rutile-structured SnO2 (101) covered by Sb (0001) | r2SCAN+rVV10 with HSE06 band edges | Schottky barrier Φn: -0.11 eV
Ta2B on SiGe(110) | r2SCAN with HSE06 band edges (remark: this method failed its lab check) | Schottky barrier Φn: 0.58 eV | Schottky barrier Φp: 0.45 eV
ZrN (100)–monolayer PtSe2 interface | r2SCAN+rVV10 with HSE06 band edges (remark: this method failed a lab check: a barrier's change between two contacts, against spectra) | Schottky barrier Φn: 0.635 eV | Schottky barrier Φp: 1.106 eV
TiSi2 deposited on Si (100), with Zn segregated at the interface | r2SCAN with HSE06 band edges (remark: this method failed its lab check) | Schottky barrier Φn: 0.56 eV | Schottky barrier Φp: 0.56 eV